Calculated properties

Crystal & Space group & Theory & Electric field gradient V$_{zz}$ at In [×10²¹ V/m²] & EFG asymmetry parameter η at the In site & Magnitude of the In quadrupole coupling constant [MHz] & Highest ν$_{NQR}$(In) [MHz] & Electric field gradient V$_{zz}$ at Sn [×10²¹ V/m²] & EFG asymmetry parameter η at the Sn site \\
\hline
InGa$_2$Sn & Pmmn & r2SCAN & -7.11 & 0.43 & 133 & 21.8 & 9.16 & 0.40 \\